monoclinic hafnium oxide [P2₁/c], carbon substitutional on hafnium
functional: DD-RSH-CAM
transition level above valence band (+4/+3): 0.88 eV
transition level below conduction band (+4/+3): 5.99 eV
transition level above valence band (+1/0): 1.62 eV
transition level below conduction band (+1/0): 5.25 eV
transition level above valence band (0/-2): 5.08 eV
transition level below conduction band (0/-2): 1.79 eV

Zn3GaAlSe6 [R3], Al vacancy
functional: r²SCAN with HSE06 band edges
emission width at 300 K (electron capture at charge -2): 0.33 eV